Formula & Space group & Theory & Cell volume per atom [Å^3/atom] \\
\hline
AlO16Sr8V3 & C2/m, No. 12 & r²SCAN+U & 13.0 \\